| formula | case | method | remark | core-level Ti 2p3/2 binding-energy shift (relative to the substrate's own line) [eV] |
|---|---|---|---|---|
| TiN(111) with a full NH adlayer extending the nitrogen sublattice | surface Ti atom (bonded to 6 N; 1.1 Å below the surface's top heavy atom; one of 12 alike) | RPBE ΔSCF on r2SCAN+rVV10 geometries | its lab check passed, but had no case like this; an idealized termination | 0.12 |